Calculations on an In atom (bonded to 6 O at 2.11 to 2.36 Å) in amorphous phase of In-Ga-Zn-O with 5:1:6 cation stoichiometry (pristine, quenched model 7) with LAK on r2SCAN geometries (remark: such values missed their lab check, which had only other elements; a learned potential made the glass; the sign means little, as η is near 1) yield a QCC C_Q for In-115 of 168 MHz.
Calculations on one impact of a neutral 25 eV C atom on clean Si(100)-p(2×2) with buckled dimers (θ_i = 0° from the normal, aim point 0.1 Å off the topmost Si, impact parameter b = 0.10 Å (top Si) and 1.82 Å (Si, 1.4 Å deep), T_slab = 0 K, depth = 0 at the topmost host atom, positive downward) with r2SCAN molecular dynamics (remark: one trajectory, not a mean) yield an E_k(slab) after 0.4 fs of 0.00 eV, an E_k(slab) after 3.6 fs of 0.00 eV, an E_k(slab) after 6.6 fs of 0.01 eV, an E_k(slab) after 9.6 fs of 0.01 eV, an E_k(slab) after 13.2 fs of 4.37 eV and an E_k(slab) after 15.1 fs of 16.72 eV.
Calculations on the gallium-aluminum pair (Ga_{Ge}–Al_{Ge}) in rutile germanium oxide (P42/mnm, No. 136) (charge 0, spin 1, about Cs symmetry, nucleus: O with 2 Ge at 1.97 to 2.01 Å and 1 Ga at 2.06 Å, 3.0 Å from the atom with the most spin) with r2SCAN on HSE06 geometries yield a ¹⁷O NQCC of -4.95 MHz and an atomic spin population (Voronoi partitioning) of 0.544 electrons.
With HSE06+rVV10 on r2SCAN+rVV10 geometries, we obtain for In adatom on freestanding h-BN monolayer with a B vacancy, biaxially stretched by 6% (remark: the same calculation in r2SCAN+rVV10 missed its lab check) a binding strength at the deepest site, measured from the isolated atom (positive if bound) of 7.56 eV, a saddle-point energy for passing through, measured from the free-atom limit of -7.56 eV, a relative energy of the deepest site (zero: adatom on pristine sheet) of -7.20 eV and an energy relative to an adatom on the pristine sheet at the transition state for passing through of -7.21 eV.
Calculations on the reaction TaH3Cp2(g) + Si2Cl6(g) + 19/6 H2(g) → TaSi2(s) + 10/3 CH3CCH(g) + 6 HCl(g) with rev-vdW-DF2 (remark: this method missed its lab check, putting depositions too far uphill) yield a reaction energy (electronic) of 8.19 eV, a free energy of reaction, ΔG_r, at 200 °C and a partial pressure of 1 bar for each gas of 4.61 eV, a free energy of reaction, ΔG_r, at 300 °C and a partial pressure of 1 bar for each gas of 3.87 eV and a free energy of reaction, ΔG_r, at 400 °C and a partial pressure of 1 bar for each gas of 3.14 eV.
With r2SCAN+rVV10, we obtain for a free-standing (100) film of 8 cation layers cut from rock salt (Fm-3m) ZnO (2×2 cell, with 4 H2O taken up on each face per 36 Å² cell) (remark: not checked against measurements) an effective coordination number (ECN) in cation layer 1 from the surface, top and bottom averaged of 5.4, an effective coordination number (ECN) in cation layer 2 from the surface, top and bottom averaged of 5.7, an effective coordination number (ECN) in cation layer 3 from the surface, top and bottom averaged of 6.0 and an effective coordination number (ECN) in cation layer 4 from the surface, top and bottom averaged of 6.0.
With r2SCAN on HSE06 geometries, we obtain for strontium on the gallium site in beta-gallia (charge 0, spin 1/2, on the Ga site with 6 O at a mean 2.00 Å, about C1 symmetry, nucleus: Ga with 6 O at 1.93 to 2.08 Å, 3.25 Å from the atom with the most spin) (remark: a lower, rearranged state exists; the isotropic part lacks core polarization; in a test radical the isotropic part was over 25% off the all-electron value) an A_iso(⁶⁹Ga) of -31.5 MHz and an anisotropic part (A∥ − a_iso)/2 of the ⁶⁹Ga hyperfine interaction of 0.41 MHz.
With r2SCAN+rVV10, we obtain for the Pt(001)/P4mm-BaTiO3(001)/Pt(001) junction in short circuit (TiO2-terminated, 17 cation planes thick, fcc Pt electrodes lattice-matched to the film, sharp monodomain model, top interface's terminal cations fully replaced by Al, P up toward the top interface, cation planes numbered from the bottom (P-tail) interface) (remark: not checked against measurements) a Bader charge averaged over the cations in cation plane 1 of 2.18 e, a Bader charge averaged over the cations in cation plane 2 of 1.57 e, a Bader charge averaged over the cations in cation plane 3 of 2.29 e, a Bader charge averaged over the cations in cation plane 4 of 1.56 e, a Bader charge averaged over the cations in cation plane 5 of 2.30 e and a Bader charge averaged over the cations in cation plane 6 of 1.56 e.
Calculations on the reaction NbF5* → NbF4* + F* on Si-terminated NbSi2(10-12) precovered with 3.3 N(CH3)2 per nm² (in-plane cell area 1.53 nm²) with harmonic transition-state theory on r2SCAN+rVV10//rev-vdW-DF2 (remark: the same calculation in rev-vdW-DF2 missed its lab check on clean surfaces' barriers; the surface itself rearranges; the search may have missed a lower arrangement of the layer; may be too fast, as any rise to the separated fragments isn't counted) yield a log10 of the reactive sticking probability at 300 °C, assuming no blocking by the layer of 0.0.
Calculations on a carbon interstitial in corundum (aluminium oxide) (net charge +4 e) with r2SCAN + T-matrix (remark: not checked against measurements; the defect's scattering is probably a little low; a charged defect's resonance can depend on the cell's size) yield a lowest phonon resonance frequency (sharp or broad resonance) in the scattering phase shifts of 7.4 THz.
With r2SCAN, we obtain for the nitrogen-aluminum pair (N_{O}–Al_{Mg}) in B1 magnesia (global-minimum configuration found for each charge state) (remark: the supercell may bias an open shell's anisotropy; not checked against measurements) a lowest principal value of the elastic dipole tensor for q = +1, E_F = E_VBM (positive = expansive) of -3.5 eV, a P_2 (principal elastic dipole components ordered P_1 ≤ P_2 ≤ P_3, positive = expansive), q = +1, E_F = E_VBM of -0.9 eV and a largest principal elastic dipole component, q = +1, Fermi level referenced to and set at the VBM (positive sign for lattice dilation) of 2.7 eV.
Calculations on an ordered monolayer of the phosphonic acid C10H6F17O3P (R-PO(OH)2 → RPO3H* + H*, R = 1H,1H,2H,2H-perfluorodecyl, H* on a surface anion) on bare tetragonal SrTiO3(001), SrO-ended (3.3 molecules per nm², 1 per cell) with optB88-vdW on rev-vdW-DF2 geometries (remark: this kind of calculation missed its lab check; such changes were mostly too negative; protons moved, so the layer isn't quite the equation's product; includes a rearrangement of the surface) yield a vacuum level shift ΔE_vac on coating, excluding band bending of 3.06 eV.
Calculations on a single Mn adatom on Al(111) under 1.5% of biaxial compression with transition-state theory on RPBE with r2SCAN+rVV10's prefactor (remark: not checked against measurements; only a scale, as the barrier is under 3 kT) yield a surface-diffusion hop rate per path, lowest-barrier direction, 25 °C of 7.9e+11 s⁻¹, a surface-diffusion hop rate per path, lowest-barrier direction, 100 °C of 9.8e+11 s⁻¹, a surface-diffusion hop rate per path, lowest-barrier direction, 250 °C of 1.3e+12 s⁻¹ and a surface-diffusion hop rate per path, lowest-barrier direction, 400 °C of 1.4e+12 s⁻¹.
With optB88-vdW//rev-vdW-DF2, we obtain for Al(CH3CH(CH2)CH3)3 adsorbed on Al-terminated RuAl(100) precovered with 1.9 Me-amd per nm² (1.61 nm² cell, Me-amd: N,N'-dimethylacetamidinate) (remark: the same calculation in rev-vdW-DF2 missed its lab check on clean surfaces) an E_ad (negative = bound) of -1.63 eV and a weakening of adsorption relative to the clean surface (positive if weaker) of 0.14 eV.
Calculations on the Mo(100) surface carrying 1.3 adsorbed bromine atoms per nm², with no termination before adsorption (surface area of 0.79 nm² per cell) with r2SCAN+rVV10 (remark: a rebuilt layer, which a real surface needn't reach; from a provisional projection; r2SCAN+rVV10's magnetism here may be an artefact) yield an average Br–Mo ICOHP of added Br bonded to 4 Mo of -1.27 eV and an ICOBI_avg (Br–Mo) for added Br with 4 Br–Mo bonds of 0.21.
With HISS, we obtain for a Si DB (N_3 back-bonds) with added H near the Si3N4/GaN(1-100) interface (at a depth of 5.0 Å in amorphous Si3N4 from interface 2) (remark: one site in one model; a lower structure may be missing; a form with H as a separate proton is probably lower; not checked against measurements) an energy gain on capture of a free H atom (positive if bound) without change of the charge state 0 of 3.88 eV, an energy gain upon attaching an isolated hydrogen atom with the electron chemical potential at the VBM of GaN of 0.00 eV and a BE w.r.t. free H atom (positive = bound, midgap E_F in GaN) of 2.03 eV.
Calculations on the band of the antisymmetric Si-O stretch of O bonded to two Si (mixed with the rock of CH3 bonded to N; one mode per cell) at the reacting site after the step O-SiMe3* + SiH(NMe2)3 → O-SiH(NMe2)2* + SiMe3(NMe2) (earlier: SiMe3(NMe2) binds at O-H and loses NMe2 as HNMe2) on hydroxylated α-cristobalite SiO2(101) (single silanols, 4.9 OH/nm²) (in-plane cell area of 1.6 nm²) with PBEsol (remark: the product may have lower forms) yield a mean bond distance of the stretching bonds of 1.630 Å.
Calculations on a Ga atom (bonded to 4 O; 3.80 Å from the defect) at interstitial H (charge +1; as a hydroxyl; nearest metals Ga at 2.4 Å, In at 2.8 Å, Ga at 2.8 Å, In at 3.0 Å and Ga at 3.1 Å) in amorphous InGaO_x (In/Ga = 1/2) with r2SCAN (remark: not checked against measurements; a learned potential made the glass; without the cell's charged background, about 0.2 eV higher per unit of positive charge; with the core hole its sign may differ) yield an initial-state Ga 1s core-level binding energy shift relative to the Ga average in the defect-free film of -0.17 eV and an initial-state ΔBE(Ga 1s) vs. the same atom without the defect of -0.02 eV.
With ωB97X-D3(BJ), we obtain for the gas-phase protolysis Ni(EtCp)2 + N2H4 → Ni(NH2NH)(EtCp) + EtCpH (EtCpH: 1-ethylcyclopentadiene) a r(Ni–N) for the bond formed in the first product of 1.85 Å, a Mayer bond index for the Ni-N bond formed in the first product of 1.46, a Hirshfeld charge of Ni in the first product of 0.09 e, a newly formed H–C bond distance in product 2 of 1.11 Å and a H-C Mayer BO (bond formed, product 2) of 0.92.
With HSE06, we obtain for Fe_Ga point defect close to the interface of amorphous Al2O3 on amorphous InGa3Zn2O8 (0.4 Å from interface 1 in a-InGa3Zn2O8, coordinated by 4 O) (remark: one site in one model; the glass itself may hold the carrier; includes a wider rearrangement of the stack; not converged with the cell's size; an unsure charge correction) a +1/0 trap level above the valence band edge of amorphous Al2O3 of 1.65 eV and a thermodynamic transition level (+1/0), energy below the conduction band minimum of amorphous Al2O3 of 3.79 eV.
With r2SCAN+rVV10, we obtain for a slab model of the monoclinic Hf0.5Zr0.5O2 (-111) surface (P21/c, free-standing, 6 cation layers) (Hf and Zr in alternate planes, 2×1 cell, bare, doped with 2 Y for Hf and 1 O vacancy per 88 Å² cell, dopants in the outermost cation layer) (remark: not checked against measurements) a mean Δ bond vector, doped vs undoped, in cation layer 1 from the dopant-side face of 0.26 Å, a mean Δ bond vector, doped vs undoped, in cation layer 2 from the dopant-side face of 0.06 Å, a mean Δ bond vector, doped vs undoped, in cation layer 3 from the dopant-side face of 0.02 Å, a mean Δ bond vector, doped vs undoped, in cation layer 4 from the dopant-side face of 0.01 Å, a mean Δ bond vector, doped vs undoped, in cation layer 5 from the dopant-side face of 0.01 Å and a mean Δ bond vector, doped vs undoped, in cation layer 6 from the dopant-side face of 0.00 Å.
Calculations on Sc in place of one Pd atom 4.5 Å below the Pd(111) surface with r2SCAN+rVV10 on rescaled rev-vdW-DF2 geometries (remark: the same calculation in rev-vdW-DF2 missed its lab check on pure metals) yield a Sc_Pd defect formation energy with chemical potentials from solid Sc and solid Pd of -3.94 eV.
With ωB97M-V//ωB97X-D3(BJ), we obtain for gaseous Cr(CO)5(OH2) (name: aquapentacarbonylchromium) a cation energy change on optimisation from the neutral molecule's geometry of -0.53 eV and a change in anion energy upon optimization from the neutral structure to loosely bound fragments of -0.82 eV.
Calculations on the gas-phase protolysis Rh(EtCp)(CO)2 + N2H4 → Rh(NH2NH)(CO)2 + EtCpH (EtCpH: 1-ethylcyclopentadiene) with ωB97X-D3(BJ) yield a S(TS) − S(separated reactants) at 298 K and 1 bar on the singlet spin surface of -168.7 J/(mol K) and a ZPVE term in the enthalpy barrier for the singlet channel with respect to infinitely separated reactants of -5.6 kJ/mol.
With r2SCAN, we obtain for a Zn atom (bonded to 4 O; 3.40 Å from the defect) at an O vacancy (charge 0; the missing O was bonded to 2 Ga and 1 Zn; nearest metals Zn at 1.4 Å, Ga at 1.7 Å, Ga at 3.0 Å, Ga at 3.1 Å and Ga at 3.4 Å) in amorphous GaZnO_x (Ga/Zn = 1/1) (remark: such values missed their lab check; a learned potential made the glass) a C_Q(⁶⁷Zn) of -19.9 MHz and an asymmetry parameter of the nuclear quadrupole interaction of 0.52.
Calculations on a recoiling O atom in InGaZnO4 (layered, Ga/Zn-ordered structure, axes b < a < c, bonded to 2 Ga and 2 Zn, 182-atom cell at 0 K, kicked along [-0.03 -1 -0.16], 44° from pointing at a bonded neighbour, on a line that passes 0.7 Å from the Ga atom 3.9 Å ahead, one trajectory after a recoil of 17.2 eV) with PBEsol on r2SCAN geometries (remark: not checked against measurements) yield a total formation energy of the relaxed residual defects of 5.49 eV.
With BEEF-vdW on rescaled rev-vdW-DF2 geometries, we obtain for inward diffusion of O at the Al-terminated NiAl(100) surface (1.5 O atoms/nm², from its most stable site on the surface to that up to 2.15 Å deep) (remark: not checked against measurements; run without spin, though it may be magnetic) an overall classical barrier height (ZPE excluded) of 3.47 eV.
With PBE0-D3(BJ)/SMD//B3LYP-D4, we obtain for the reaction SiH2(NH2)-SiH3 + HF2⁻ in water that cleaves the Si-Si bond (cluster model of Si-rich nitride) (with 3 extra explicit water molecules and 1 M etchant, via an associative route) (remark: this method missed its lab check; the change with temperature is unreliable) a log10 k (Eyring, per bond, k in s⁻¹, 80 °C, 1 M etchant) of 4.7.
Calculations on H_i defect in amorphous Ga-Sn oxide, cation ratio Ga:Sn = 1:1 (site-averaged) with HSE06 (remark: a learned potential made the glass; not checked against measurements; the RPA puts such levels lower in energy; some of its traps are shallow in r2SCAN, and may ionise in a larger cell) yield a transition level ε(+1/-1) measured down from the CBM of -0.46 eV and a (+1/-1) charge transition level below the conduction band minimum, after any downhill hop in each charge state of -0.44 eV.
Calculations on the aqueous cleavage of the Ti-N bond of Ti(OH)3-NHTi(OH)3 (a cluster model of the oxidised surface of a nitride of Ti) by HBr (3 further explicit waters, etchant at 1 mol/L, its parts already together, a path on which the metal first binds the new group) with LC-ωPBE-D3(BJ)/SMD//B3LYP-D4 (remark: this method missed its lab check; rough, as its top isn't a saddle; the metal has fewer neighbors than in many solids, so may react far more easily than its film; the metal may hold too few waters; ωB97M-V's barriers on metals are below measured ones; forms with a further bridge, which can be much lower, were left out) yield a ΔG‡ at 25 °C (maximum rise in G from the reactants or any prior minimum) of 30.6 kJ/mol and a log10(k_Eyring/s⁻¹) per bond at 25 °C with 1 mol/L pre-associated etchant of 7.4.
With ωB97M-V/SMD//B3LYP-D4, we obtain for the aqueous oxidation of the Si-Si bond of SiH(OH)-SiH2 in the ring SiH(OH)(SiH2)5 (a cluster model of amorphous silicon) by HO2⁻ (1 M etchant, +3 explicit H2O, multi-step oxidation) (remark: this method missed its lab check) an electronic energy change on forming the reactant complex from the isolated reactants of -75.7 kJ/mol, an electronic energy of transition state 1 (silicon–oxygen bond formation) referenced to the infinitely separated reactants of -45.0 kJ/mol, a ΔE_el(separated reactants → intermediate adduct) of -69.7 kJ/mol, a ΔE_el of the second saddle point vs. separated reactants, Si-O forms, Si-Si breaks, O-O breaks and H transfer of -48.8 kJ/mol and a product complex (PC) electronic energy relative to infinitely separated reactants of -591.9 kJ/mol.
Calculations on the nitrogen recoil atom in Si2N2O (disilicon dinitride oxide) (sinoite phase, lattice parameters c < b < a, knock-on atom bound to 3 Si, supercell of 200 atoms at 0 K, launched with 20.6 eV in the [0.24 -0.08 -1] direction, 35° from head-on toward a bonded neighbour, Si atom 1.4 Å ahead and 1.0 Å off the launch line, single run) with r2SCAN molecular dynamics yield a potential energy increase ΔU with respect to the ideal lattice after 26.07 fs of 14.13 eV, a potential energy increase ΔU with respect to the ideal lattice after 40.03 fs of 16.06 eV, a potential energy increase ΔU with respect to the ideal lattice after 60.18 fs of 16.96 eV, a potential energy increase ΔU with respect to the ideal lattice after 88.25 fs of 16.17 eV, a potential energy increase ΔU with respect to the ideal lattice after 130.13 fs of 14.66 eV and a potential energy increase ΔU with respect to the ideal lattice after 194.57 fs of 13.55 eV.